DFT results

C substituting for Y in C-type Y₂O₃ (at the 24d position, 6 × O at ⟨d⟩ = 2.28 Å) was studied in r2SCAN, where its dNN(C–O) at q = +1 equals 1.28 Å, its distance of the C atom from the lattice site, charge +1 equals 1.22 Å, its dNN(C–O) at q = -1 equals 1.30 Å, its distance of the C atom from the lattice site, charge -1 equals 1.75 Å, its dNN(C–O) at q = -2 equals 1.39 Å and its distance of the C atom from the lattice site, charge -2 equals 1.92 Å.
C on Zr's site in ZrO2 in P42/nmc was studied in HSE06, where its dNN(C–O) at q = -4 equals 1.41 Å and its distance of the C atom from the lattice site, charge -4 equals 2.18 Å.
Within HSE06, C substituting for In in c-In₂O₃ (at the 24d position, 6 × O at ⟨d⟩ = 2.19 Å) is found to have a dNN(C–O) at q = +1 of 1.27 Å and a distance of the C atom from the lattice site, charge +1 of 1.16 Å.
Within HSE06, C substituting for Be in wurtzite BeO is found to have a dNN(C–O) at q = -3 of 1.36 Å, a distance of the C atom from the lattice site, charge -3 of 1.79 Å, a dNN(C–O) at q = -4 of 1.43 Å and a distance of the C atom from the lattice site, charge -4 of 1.74 Å.
C substituting for Ta in B-Ta₂O₅ was studied in HSE06 (remark: this charge state isn't settled), where its dNN(C–O) at q = +3 equals 1.27 Å, its distance of the C atom from the lattice site, charge +3 equals 1.41 Å, its dNN(C–O) at q = +2 equals 1.27 Å, its distance of the C atom from the lattice site, charge +2 equals 1.41 Å, its dNN(C–O) at q = -1 equals 1.25 Å and its distance of the C atom from the lattice site, charge -1 equals 1.14 Å.
Within r2SCAN, C substituting for Hf in monoclinic HfO₂ (remark: this charge state isn't settled) is found to have a dNN(C–O) at q = +3 of 1.28 Å, a distance of the C atom from the lattice site, charge +3 of 1.34 Å, a dNN(C–O) at q = +1 of 1.28 Å, a distance of the C atom from the lattice site, charge +1 of 1.31 Å, a dNN(C–O) at q = 0 of 1.28 Å and a distance of the C atom from the lattice site, charge 0 of 1.30 Å.
C substituting for O in B1 MgO was studied in r2SCAN, where its dNN(C–O) at q = +4 equals 1.47 Å, its distance of the C atom from the lattice site, charge +4 equals 1.76 Å, its dNN(C–Mg) at q = +1 equals 2.25 Å and its distance of the C atom from the lattice site, charge +1 equals 0.00 Å.
Within HSE06, C substituting for O in zincite (ZnO) is found to have a dNN(C–O) at q = +4 of 1.14 Å, a distance of the C atom from the lattice site, charge +4 of 1.91 Å, a dNN(C–O) at q = +3 of 1.21 Å, a distance of the C atom from the lattice site, charge +3 of 1.38 Å, a dNN(C–Zn) at q = 0 of 1.99 Å and a distance of the C atom from the lattice site, charge 0 of 0.04 Å.
C substituting for Li in ferroelectric LiTaO₃ in R3c, No. 161 was studied in HSE06 (remark: this charge state isn't settled), where its dNN(C–O) at q = +3 equals 1.29 Å, its distance of the C atom from the lattice site, charge +3 equals 0.61 Å, its dNN(C–O) at q = +1 equals 1.16 Å and its distance of the C atom from the lattice site, charge +1 equals 0.57 Å.
Within r2SCAN, C substituting for Al in MgAl₂O₄ spinel in Fd3̄m, No. 227 is found to have a dNN(C–O) at q = +1 of 1.28 Å and a distance of the C atom from the lattice site, charge +1 of 1.04 Å.
Within HSE06, C on O's site in B-Nb2O5 in C2/c (on the 8f site with 2 Nb neighbours at a mean 1.94 Å) (remark: this charge state isn't settled) is found to have a dNN(C–O) at q = +6 of 1.26 Å, a distance of the C atom from the lattice site, charge +6 of 1.92 Å, a dNN(C–O) at q = +4 of 1.26 Å, a distance of the C atom from the lattice site, charge +4 of 1.65 Å, a dNN(C–O) at q = +1 of 1.27 Å and a distance of the C atom from the lattice site, charge +1 of 0.93 Å.
Within DD-RSH-CAM, C substituting for Y in rhombohedral YOF is found to have a dNN(C–O) at q = +1 of 1.25 Å, a distance of the C atom from the lattice site, charge +1 of 1.32 Å, a dNN(C–O) at q = -1 of 1.29 Å, a distance of the C atom from the lattice site, charge -1 of 1.53 Å, a dNN(C–O) at q = -3 of 1.26 Å and a distance of the C atom from the lattice site, charge -3 of 1.97 Å.
Within DD-RSH-CAM, a C interstitial defect in beta-Ga₂O₃ in C2/m, No. 12 is found to have a dNN(C–O) at q = +4 of 1.23 Å, a dNN(C–O) at q = +2 of 1.24 Å and a dNN(C–O) at q = 0 of 1.24 Å.
Within HSE06, C substituting for Ti in Pb₂ZrTiO₆ in R3m, No. 160 (remark: this charge state isn't settled) is found to have a dNN(C–O) at q = +2 of 1.26 Å, a distance of the C atom from the lattice site, charge +2 of 1.19 Å, a dNN(C–O) at q = 0 of 1.28 Å, a distance of the C atom from the lattice site, charge 0 of 1.06 Å, a dNN(C–O) at q = -2 of 1.39 Å and a distance of the C atom from the lattice site, charge -2 of 1.46 Å.
A C interstitial defect in cubic Sc₂O₃ in Ia3̄, No. 206 was studied in DD-RSH-CAM, where its dNN(C–O) at q = +4 equals 1.25 Å, its dNN(C–O) at q = +2 equals 1.28 Å, its dNN(C–O) at q = +1 equals 1.39 Å and its dNN(C–O) at q = 0 equals 1.46 Å.
C substituting for Si in alpha-quartz SiO₂ was studied in HSE06, where its dNN(C–O) at q = +2 equals 1.25 Å, its distance of the C atom from the lattice site, charge +2 equals 0.75 Å, its dNN(C–O) at q = +1 equals 1.27 Å, its distance of the C atom from the lattice site, charge +1 equals 0.70 Å, its dNN(C–O) at q = 0 equals 1.38 Å and its distance of the C atom from the lattice site, charge 0 equals 0.09 Å.